First-principles data

Compound  Space group  Case  Theory  Remark  Result  lab value
Cu₅GeP  P4/mmm  -  r2SCAN, from the Fermi surface  -  direction-averaged plasma frequency 6.04 eV  -
Ta4SiC2  Cmcm  (130) surface  r2SCAN  -  work function Φ 4.11 eV  -
CdAg₂SiSe₃S  Cm  -  DD-r2SCANH with spin-orbit coupling  -  computed band gap E_g 1.74 eV  -
Ca₃SiO₅ (tricalcium silicate)  P6₃mc  -  r2SCAN  -  proportion of the positive part of the thermal expansion coefficient α at 300 K cancelled by phonons with Grüneisen parameter γ < 0, from the r2SCAN functional 2 %; α_V/3 at 300 K (r2SCAN, full QHA) 10.5 ppm/°C; E·⟨α_L⟩² (⟨α_L⟩ from r2SCAN at T = 300 K) 14.3 J/(m³ K²)  -
GaHfCu₂(101̄0) surface  P6₃/mmc  -  PBEsol  -  work function Φ 4.68 eV  -
MgSbF₅  P2₁/c  -  r2SCAN+rVV10  -  highest zone-centre vibrational wavenumber excluding the longitudinal-optical (LO) shift 596 cm⁻¹; dominant Raman peak position (120–400 cm⁻¹ window) 239 cm⁻¹; scattering efficiency S of the strongest band at Raman shifts from 120 to 400 cm⁻¹ 45.3 10⁻⁹ per cm and steradian; integrated intensity of the strongest Raman peak between 120 and 400 cm⁻¹ relative to the whole spectrum 28 %; total Raman scattering efficiency in the 120–400 cm⁻¹ range (excluding LO modes) 91.8 10⁻⁹ per cm and steradian  -
Pd₄RbS₂  Cmmm  -  r2SCAN  -  G-modulus 20 GPa; elastic modulus 54 GPa  -
CdCu₂SiSe₂S₂  C2  -  r2SCAN  -  static relative permittivity 10.3  -
SmKO₂(0001) surface  R3̄m  -  r2SCAN  -  surface energy γ 0.72 J/m²  -
Ti₆Si₂B  P6̄2m  -  r2SCAN  -  phonon-limited resistivity at 300 K along the most conductive direction (r2SCAN) 13.04 uOhm cm  -
body-centered cubic molybdenum  -  -  r2SCAN, from the optical spectrum  -  plasma frequency of the Drude term 8.67 eV  plasma energy = 5.78 eV (from infrared Drude fit, optical)
Pt2AsSe  P-6m2  -  r2SCAN+rVV10, from the Fermi surface  -  direction-averaged plasma frequency 6.50 eV  -
A15 W₃Si  -  -  r2SCAN  -  magnetic moment per atom 0.00 μB/atom  -
HgZnSeS  R3m  -  Boltzmann equation in r2SCAN  -  fractional contribution of intermode tunnelling to κ_ph at T = 300 K from the phonon Boltzmann equation in r2SCAN 4.03 %; κ_L,max/κ_L,min at 300 K (r2SCAN, BTE) 1.90; lattice thermal conductivity along the least conductive direction at 300 K (BTE, r2SCAN) 1.23 W/(m·K); average phonon linewidth-to-frequency ratio at 300 K from the Boltzmann transport equation with r2SCAN 4.82 %; average lattice thermal conductivity at 300 K (r2SCAN) 1.97 W/(m·K)  -
ZrGe₇O₁₆  Immm  -  r2SCAN  -  high-frequency dielectric constant ε_∞ (r2SCAN) 4.15  -
La3Cu2  R-3  (3-1-21) surface  r2SCAN  -  work function Φ 3.02 eV  -
inverse trirutile Cr2WO6  P42/mnm  -  HSE06, on the structure from r2SCAN  -  high-frequency dielectric constant 5.65  -
AlZn₂AgSe₄  I4̄2m  -  r2SCAN  -  r2SCAN ω_ln for hole doping of 0.1 per atom 8.8 meV  -
SnH₄ (stannane)  C2/c  -  HSE06 with spin-orbit coupling  -  valence-band-edge valley splitting calculated with HSE06 0.000 meV; Rashba character of the spin texture around the conduction band minimum in HSE06 0.00 %; relative weight of the Rashba component in the HSE06 valence-band-edge spin texture 0.00 %  -
ZnTiN2  Pna21  -  r2SCAN with independent particles and HSE06's gap, at long wavelengths  -  Δn(ω→0) in the IPA 0.051; n(0) (IPA) 2.56  -
MoSb14O24  P1  -  a calculation of effective masses (r2SCAN on HSE06's structure, without spin-orbit coupling)  -  m*_DOS,e 5.01 mₑ; valence-band DOS effective mass 12.56 mₑ; average hole effective mass 39.87 mₑ; minimum interband spacing to the next-higher band over near-edge electron states 0.03 eV; electron effective mass in the lightest direction 2.62 mₑ; heaviest principal electron mass 8.41 mₑ  -
GaGd₃O(001) surface  Pnma  -  r2SCAN  -  work function Φ 2.85 eV  -
ZnCuRaF₇  P2₁/c  -  r2SCAN+U  -  site magnetic moment (max.) 1.21 μ_B; volume magnetization μ_0M 0.00 T; energy advantage of parallel spin alignment over the best alternative arrangement -1 meV per magnetic atom  -
TiScAs  P4/nmm  -  r2SCAN  the magnetic order is undecided  site magnetic moment (max.) 0.41 μ_B; volume magnetization μ_0M 0.00 T; absolute spin polarisation at the Fermi level 0.00 %; energy advantage of parallel spin alignment over the best alternative arrangement -2 meV per magnetic atom  -
Mg₃V₂O₈ (magnesium orthovanadate)  Cmce  (110) face  r2SCAN  -  surface energy γ 1.03 J/m²  -
Zn₂Sr₃P₄  C2/m  -  r2SCAN  -  magnetic moment per atom 0.00 μB/atom  -
BiLa₃Se₂  P3̄m1  -  r2SCAN  -  volumetric mass density 6.96 g/cm³; decomposition energy ΔE_d (compound minus competing phases) 21 meV per atom; energy of cohesion 5.11 eV/atom; DOS at the Fermi level 0.47 per eV per atom  -
Mo₄W₃(105) surface  I4/mmm  -  r2SCAN  -  surface energy γ 3.49 J/m²  -
sulvanite-type copper tantalum telluride  -  -  r2SCAN  -  r2SCAN Boltzmann-transport lattice thermal conductivity κ_l along the best-conducting direction at 300 K 4.37 W/(m·K); r2SCAN isotope effect P = (κ_pure − κ_nat)/κ_nat on the lattice thermal conductivity at 300 K 1.18 %  -
SrZn  Pnma  -  r2SCAN+rVV10  -  average volume per atom 30.8 Å3/atom  -
CuGaTeS  Cc  elements: S and Te  HSE06  -  ΔE for the lowest-energy S↔Te site swap 0.20 eV  -
Gd₂SiO₅ (gadolinium oxyorthosilicate)  C2/c  -  r2SCAN  -  enthalpy of formation -3.57 eV/atom  -